Calculated properties

crystal  system  theory  remark  result
t-HfO2 (110) slab in vacuum (P42/nmc, 6 cation layers)  indexed on a 3.6 × 3.6 × 5.2 Å cell, at +3% biaxial strain, bare, held to its symmetry  HSE06 on r2SCAN+rVV10 geometries  this method missed its lab check; keeps its phase only while its symmetry is held; the k-mesh can miss a band edge  ionisation energy (from the bulk band edge, mean of both faces) 8.67 eV
antipolar Pbca Hf0.5Zr0.5O2 (100) slab in vacuum (6 cation layers)  indexed on a 10.0 × 5.2 × 5.1 Å cell, Hf and Zr in alternate planes, with 1 × (O replaced by NH) on each face per 27 Å² cell  HSE06 on r2SCAN+rVV10 geometries  this method missed its lab check; sensitive to the arrangement of H; the k-mesh can miss a band edge  ionisation energy (from the bulk band edge, mean of both faces) 7.74 eV
antipolar Pbca ZrO2 (100) slab in vacuum (6 cation layers)  indexed on a 10.1 × 5.3 × 5.1 Å cell, with 2 × (O replaced by 2 F) on each face per 27 Å² cell  HSE06 on r2SCAN+rVV10 geometries  not checked against measurements; the k-mesh can miss a band edge  ionisation energy (mean of both faces) 8.60 eV; electron affinity (mean of both faces) 3.28 eV; calculated band gap (counting any surface states) 5.3 eV